Computed values

Formula  Symmetry  System  Functional  Result
α-Al₂O₃  R3̄c, rhombohedral  Hᵢ–N_O complex, charge state 0, C1 symmetry  HSE06 at r²SCAN's lattice  distance H···O (to the nearest acceptor that the defect's H faces) 1.862 Å; bond length N-H (at the defect) 1.020 Å
rhombohedral LaAlO₃  -  Hᵢ defect, charge +1, C1 symmetry, atom: the defect's H, with 1 O and 2 La as neighbours  r2SCAN  distance H···O (to the nearest acceptor that the O-H faces) 1.72 Å; distance O···O (to the nearest acceptor that the O-H faces) 2.58 Å; angle O-H···O (to the nearest acceptor that the O-H faces) 144 degrees
bixbyite In₂O₃  Ia3̄, cubic  Oᵢ–Hᵢ complex, charge state -1, C3 symmetry  PBEsol at r²SCAN's lattice  distance H···O (to the nearest acceptor that the defect's H faces) 2.328 Å; bond length O-H (at the defect) 0.981 Å